First-principles data

gallium mononitride, In–Si complex (InGa–SiGa), net charge +1 e; r2SCAN; mean Bader charge on 4 Ga atoms at 4.2 Å from the defect centre 1.62 e; Q_Ga (Bader, single atom at r = 4.8 Å from the defect centre) 1.62 e
hydroxylated β-Ga2O3(010), with 5.8 terminal OH and 5.8 bridging OH per nm², surface Ga atom (bonded to 5 O, and to O of the adsorbate; 1.7 Å below the adsorbate-free surface's top heavy atom) beside the adsorbed product of the step O-H* + AlMe2(OiPr) → O-AlMe(OiPr)* + CH4, coverage 0.73 per nm²; r2SCAN on r2SCAN+rVV10 geometries (remark: the product may have lower forms); net Bader charge of the gallium atom in the ground state 2.00 e; Bader charge on Ga in the core-hole state, including the charge of the hole 2.40 e
gallium monoarsenide, As–Sn complex (AsGa–SnGa), charge +1, atom: Ga with 4 As at 2.44 to 2.47 Å, 4.0 Å from the defect; r2SCAN; net Bader charge on Ga in the ground state 0.66 e; defect-induced change in the Bader charge on gallium -0.01 e
gallium monophosphide, Sb-for-Ga substitution (SbGa), charge 0, atom: Ga with 4 P at 2.36 to 2.39 Å, 4.1 Å from the defect; r2SCAN; net Bader charge on Ga in the ground state 0.80 e; defect-induced change in the Bader charge on gallium 0.00 e
titanium monosilicide [Pnma, no. 62], Ga-for-Si substitution (GaSi); r2SCAN; net Bader charge of gallium -0.99 e; Ga magnetic moment 0 μB; relaxation volume 3.0 Å3; minimum Ga-Si distance 2.42 Å; minimum Ga-Ti distance 2.58 Å
tungsten monocarbide [P-6m2, no. 187], Ga interstitial (Ga<sub>i</sub>); r2SCAN; net Bader charge of gallium 0.32 e; Ga magnetic moment 0 μB; relaxation volume 15.7 Å3; minimum Ga-C distance 1.86 Å; minimum Ga-W distance 2.35 Å
Ga adatom on a free-standing InSe monolayer containing a single top-layer Se vacancy, at the saddle point for penetration through the sheet; r2SCAN+rVV10; Q<sub>B</sub>(Ga) 0.49 e; site-projected moment of Ga (Hirshfeld scheme) 0.09 μB; M<sub>tot</sub> 1 μB; shortest Ga-Se distance 2.30 Å; shortest Ga-In distance 2.65 Å; energy required to deform the sheet 2.63 eV
single Ga atom on freestanding monolayer 1H-WS<sub>2</sub> with an O_S substitutional defect in the upper face, as adsorbed, incident from above; r2SCAN+rVV10; Q<sub>B</sub>(Ga) 0.77 e; shortest Ga-O distance 2.06 Å; shortest Ga-W distance 3.25 Å
gallium(III) antimonide, vacancy–H complex (V<sub>Sb</sub>–H<sub>i</sub>), charge 0, atom: Ga with 3 Sb at 2.61 Å, 3.1 Å from the defect; r2SCAN; net Bader charge on Ga in the ground state 0.31 e; defect-induced change in the Bader charge on gallium 0.00 e
Ga at an Ti site in a-TiB<sub>2</sub>, averaged over sites; r2SCAN (remark: a learned potential made the glass); Q<sub>B</sub>(Ga) 0.55 e; Bader region volume of the Ga atom 12.5 Å3; μ(Ga) 0 μB; d<sub>NN</sub> of Ga 2.24 Å
osmium [P6<sub>3</sub>/mmc, no. 194], vacancy-assisted Ga migration, substitutional on the Os site, paired with V_Os; r2SCAN; QTAIM (Bader) net atomic charge of Ga at the saddle point 0.59 e; local magnetic moment on Ga in the transition state 0 μB; V<sub>rel</sub> (saddle point) -1.2 Å3; d<sub>min</sub>(Ga-Os) at the TS 2.45 Å
Ga at an Ta site in a-Ta<sub>39</sub>Al<sub>14</sub>N<sub>47</sub>, averaged over sites; r2SCAN (remark: a learned potential made the glass); Q<sub>B</sub>(Ga) 0.54 e; Bader region volume of the Ga atom 13.9 Å3; μ(Ga) 0 μB; d<sub>NN</sub> of Ga 2.05 Å